## trigonal Rb6OSe2 [P-3m1]
MS2 results
remark: doubtful: it includes the strain energy of another functional's geometry
formation energy per atom: -1.1 eV per atom

## CaAgAsS4 [I-4]
r²SCAN results
mean atomic volume: 28 Å3/atom